Calculated properties

zirconium tungsten germanide (ZrWGe2) (space group P-6m2)
functional: r2SCAN
formation energy from the elements: 0.00 eV/atom

Li2SbNbO6 (space group R3)
functional: PBE
remark: doubtful: it includes the strain energy of another functional's geometry
formation energy from the elements: -1.96 eV/atom

iron nickel carbide (Fe3Ni3C2) (space group C2)
functional: PET-OMat-S (machine-learned potential)
formation energy from the elements: 0.06 eV/atom

molybdenum rhenium sulfide (MoReS4), 2D form
functional: r2SCAN
remark: doubtful: it includes the strain energy of another functional's geometry
formation energy from the elements: -0.64 eV/atom

BNbC2 (space group P63mc)
functional: RPBE
formation energy from the elements: 0.48 eV/atom

Ta4Nb2N3 (space group C2/m)
functional: r2SCAN
remark: doubtful: it includes the strain energy of another functional's geometry
formation energy from the elements: -1.02 eV/atom

K2AgGaH6 (space group Fm-3m)
functional: PBEsol
formation energy from the elements: -0.09 eV/atom

KScHf2O6 (space group Amm2)
functional: r2SCAN
remark: doubtful: it includes the strain energy of another functional's geometry
formation energy from the elements: -3.44 eV/atom

strontium scandium niobium selenide (Sr4ScNbSe8) (space group C2/m)
functional: PET-MAD-S 1.6 (machine-learned potential)
formation energy from the elements: -1.79 eV/atom

molybdenum cobalt silicide (MoCoSi) (space group F-43m)
functional: SevenNet-0 (machine-learned potential)
formation energy from the elements: -0.19 eV/atom

silver copper germanide (Ag5CuGe2) (space group Pmm2)
functional: PBEsol
formation energy from the elements: 0.07 eV/atom

strontium lead bismuth oxide (SrPbBi4O8) (space group Amm2)
functional: r2SCAN
remark: doubtful: it includes the strain energy of another functional's geometry
formation energy from the elements: -1.41 eV/atom

AsSb3Se2Te4 (space group R3m)
functional: LDA
remark: doubtful: it includes the strain energy of another functional's geometry
formation energy from the elements: -0.13 eV/atom

ordered Zr0.5Ti0.5N (space group P4/mmm)
functional: revTPSS
remark: doubtful: it includes the strain energy of another functional's geometry
formation energy from the elements: -1.77 eV/atom

Cd6Se5Te (space group P3m1)
functional: PET-OMat-S (machine-learned potential)
formation energy from the elements: -0.59 eV/atom

Y2MnCoPb2 intermetallic (space group P-4m2)
functional: MACE-MPA-0 (machine-learned potential)
formation energy from the elements: -0.17 eV/atom